EAM (force field) gives cubic Fe (iron) [Fm-3m] a shear modulus (Hill average) of 28.67 GPa, a Young's modulus (Hill average) of 78.59 GPa, an elastic constant C11 of 105.5 GPa, an elastic constant C12 of 98.75 GPa, an elastic constant C44 of 80.00 GPa and a Poisson's ratio (Hill average) of 0.370. Experiment gives Fe (Im-3m) a shear modulus of 82 GPa (polycrystal, electrolytic) and a Young's modulus of 210 GPa (welded). Experiment gives Fe (α, bcc, Im-3m) a Poisson's ratio of 0.28.

DFT (PBEsol) gives Mn3Co3GaPb [P4mm] a density of 9.912 g/cm³, a mean distance to the nearest neighbour of 2.505 Å, a lattice constant a of 3.888 Å, a lattice constant c of 6.855 Å and a mean distance from the Pb site to its 12 nearest neighbours of 2.720 Å.

PET-OMat-S (machine-learned potential) gives hexagonal Li1 Si1 Y1 [P-62m] ((0001) biaxial strain, ε = -3.6%) a volume of 19.1 Å³/atom.

DFT (PBEsol) predicts that anatase titanium dioxide [I4₁/amd] ((001) biaxial strain, ε = +1%) has a calculated smallest direct gap of 2.385 eV. When unstrained TiO2 (anatase, I41/amd) is measured, the smallest direct gap is 3.5 eV.

AM05 gives Ti3Mn3InSb [Amm2] (+0.8% biaxial strain in the (001) plane) (remark: doubtful) a magnetic moment of 0.58 μB/atom.

DFT (PBE) gives rhombohedral Co1 Ru1 Si4 [R-3m] (at p = 12 GPa) a lattice constant a of 3.673 Å, a lattice constant c of 20.24 Å, a density of 5.737 g/cm³, a mean distance to the nearest neighbour of 2.278 Å, a shortest distance from Co to its first shell of neighbours of 2.230 Å and a longest distance from Co to its first shell of neighbours of 2.285 Å.

DFT (PBEsol) predicts that cubic O1 Pb3 Si1 [Pm-3m] has a bulk modulus of 66 GPa.

DFT (PBE) gives Ru6PdNiSi4 [Pm] (-0.75% biaxial strain in the (001) plane) a volume of 13.1 Å³/atom.